Calculated properties

When K2HF in P4/mmm (+3% biaxial strain in (110), no Poisson relaxation) is calculated with WC, the directional harmonic mean hole mass ⟨1/m_h*⟩⁻¹ is 1.294 m0.
We ran r2SCAN+rVV10 on Sn2GeSi2 in Imm2 and found that its formation energy from the elements is 0.14 eV per atom.
We ran PBE0@PBE on KLaZr2O6 in P4/mmm and found that its calculated lowest direct band-gap energy E_dir is 5.842 eV.
We ran DFT (PBE) on HfTiN2 in P4/mmm (+4.5% shear strain between [110] and [001]) and found that its average nearest-neighbor distance ⟨d_NN⟩ is 2.133 Å, its min. N–1NN distance is 2.040 Å and its largest N–ligand distance in the first coordination shell is 2.342 Å.
We ran r2SCAN meta-GGA on Rb3V2O2F7 in C2/c and found that its calculated E_g sampled on the k-grid (possibly larger than the full-zone gap, set to 0 when less than 0.1 eV) is 1.75 eV.
When LaCu2In in Fm-3m (-4.5% uniaxial strain along [111], other dimensions held) is calculated with DFT (PBEsol) (remark: without LO-TO splitting), the maximum zone-center phonon frequency (no LO-TO splitting) is 170 1/cm.
When BiMnS3 in C2/m is calculated with rev-vdW-DF2, the min. Bi–1NN distance is 2.713 Å and the largest Bi–ligand distance in the first coordination shell is 2.773 Å.
When CaZn3O4 in R3m (uniaxially strained by -3.6% along [11-20], zero transverse strain) is calculated with DFT (PBEsol), the calculated energy gap is 0.89 eV.
When LiAgNb2O6 in R3 (under biaxial strain of +2.4% in the (0001) plane) is calculated with DFT (PBE) (remark: doubtful), the directional harmonic mean hole mass ⟨1/m_h*⟩⁻¹ is 2.629 m0.
We ran PET-OMAD-S (machine-learned potential) on W6PtAl in Pm-3 (+0.5% biaxial strain in the (001) plane) and found that its strain energy is 1.425 meV atom⁻¹ and its average in-plane stress (σ_xx + σ_yy)/2 (tensile > 0) is 2.952 GPa.
When KYS2 in R-3m is calculated with DFT (PBEsol), the static k value is 11.9.
We ran PET-OMat-S (machine-learned potential) on V3Mn3Sn2 in P-6m2 (under biaxial strain of +1.6% in the (0001) plane) and found that its V/N is 14.9 Å^3/atom.